Computed values

Zr3Ge0.5As0.5 (space group P42/n), random alloy by r2SCAN → average nearest-neighbor distance d(Zr–Ge) 2.84 Å, average nearest-neighbor distance d(Zr–As) 2.84 Å
Cr0.5Mn0.5As (space group No. 194), random solid solution by r2SCAN → mean nearest-neighbour Cr–Cr distance 2.95 Å, average nearest-neighbor distance d(Cr–Mn) 2.94 Å, average nearest-neighbor distance d(Cr–As) 2.58 Å, mean nearest-neighbour Mn–Mn distance 2.92 Å, average nearest-neighbor distance d(Mn–As) 2.59 Å
Ge0.867Hg0.133Te (space group No. 160), random solid solution by r²SCAN+rVV10 → average nearest-neighbor distance d(Ge–Te) 3.02 Å, average nearest-neighbor distance d(Hg–Te) 3.10 Å
CoAl0.233Ga0.767 (space group No. 221), random solid solution by r2SCAN → average nearest-neighbor distance d(Co–Al) 2.47 Å, average nearest-neighbor distance d(Co–Ga) 2.47 Å
Nb0.25Ta0.75As (space group No. 109), random solid solution by r2SCAN → average nearest-neighbor distance d(Nb–As) 2.62 Å, average nearest-neighbor distance d(Ta–As) 2.62 Å
Ge0.75Zn0.25Se (space group No. 62), random solid solution by r²SCAN+rVV10 → average nearest-neighbor distance d(Ge–Se) 2.57 Å, average nearest-neighbor distance d(Zn–Se) 2.38 Å
Gd0.125Y0.875TaO4 (space group No. 15), random solid solution by r2SCAN → average nearest-neighbor distance d(Gd–O) 2.39 Å, average nearest-neighbor distance d(Y–O) 2.36 Å
Ga1.875Sb0.125O3 (space group No. 12), random solid solution by r2SCAN → average nearest-neighbor distance d(Ga–O) 1.95 Å, average nearest-neighbor distance d(Sb–O) 2.16 Å
CuGa0.125B0.875S2 (space group No. 122), random solid solution by r2SCAN → average nearest-neighbor distance d(Ga–S) 2.24 Å, average nearest-neighbor distance d(B–S) 1.96 Å
Al0.969B0.031As (space group No. 216), random solid solution by r2SCAN → average nearest-neighbor distance d(Al–As) 2.46 Å, average nearest-neighbor distance d(B–As) 2.17 Å
Ru0.25Co0.75 (space group No. 194), random solid solution by r2SCAN → mean nearest-neighbour Ru–Ru distance 2.57 Å, average nearest-neighbor distance d(Ru–Co) 2.56 Å, mean nearest-neighbour Co–Co distance 2.52 Å
Hf0.857W0.143Se2 (space group No. 164), random solid solution by r²SCAN+rVV10 → average nearest-neighbor distance d(Hf–Se) 2.66 Å, average nearest-neighbor distance d(W–Se) 2.61 Å
FeCo0.5Si0.5 (space group No. 221), random solid solution by r2SCAN → average nearest-neighbor distance d(Fe–Co) 2.45 Å, average nearest-neighbor distance d(Fe–Si) 2.42 Å
BP0.492As0.508 (space group No. 216), random solid solution by r2SCAN → average nearest-neighbor distance d(B–P) 1.98 Å, average nearest-neighbor distance d(B–As) 2.06 Å
CuIn0.75Ga0.25Se2 (space group I-42d), random alloy by r2SCAN → average nearest-neighbor distance d(In–Se) 2.61 Å, average nearest-neighbor distance d(Ga–Se) 2.45 Å
Ta0.222Nb0.778Ge2 (space group No. 180), random solid solution by r2SCAN → average nearest-neighbor distance d(Ta–Ge) 2.80 Å, average nearest-neighbor distance d(Nb–Ge) 2.80 Å
Zn0.978Ca0.022Se (space group No. 216), random solid solution by r2SCAN → average nearest-neighbor distance d(Zn–Se) 2.46 Å, average nearest-neighbor distance d(Ca–Se) 2.75 Å
Lu2Ru1.75Ti0.25O7 (space group No. 227), random solid solution by r2SCAN → average nearest-neighbor distance d(Ru–O) 1.99 Å, average nearest-neighbor distance d(Ti–O) 1.96 Å
Co2MnGe0.75Ga0.25 (space group No. 225), random solid solution by r2SCAN → average nearest-neighbor distance d(Co–Ge) 2.46 Å, average nearest-neighbor distance d(Co–Ga) 2.48 Å
Zn0.75Fe0.25Cr2O4 (space group Fd-3m), random alloy by r²SCAN+U → average nearest-neighbor distance d(Zn–O) 1.97 Å, average nearest-neighbor distance d(Fe–O) 2.00 Å
Ga0.65In0.35TaO4 (space group No. 13), random solid solution by r2SCAN → average nearest-neighbor distance d(Ga–O) 2.01 Å, average nearest-neighbor distance d(In–O) 2.14 Å
GaTe0.25S0.75 (space group No. 194), random solid solution by r²SCAN+rVV10 → average nearest-neighbor distance d(Ga–Te) 2.62 Å, average nearest-neighbor distance d(Ga–S) 2.35 Å
Pd0.746Ag0.254 (space group No. 225), random solid solution by r2SCAN → mean nearest-neighbour Pd–Pd distance 2.79 Å, average nearest-neighbor distance d(Pd–Ag) 2.81 Å, mean nearest-neighbour Ag–Ag distance 2.81 Å
Zn0.875Cu0.125O (space group No. 186), random solid solution by r2SCAN → average nearest-neighbor distance d(Zn–O) 1.97 Å, average nearest-neighbor distance d(Cu–O) 1.97 Å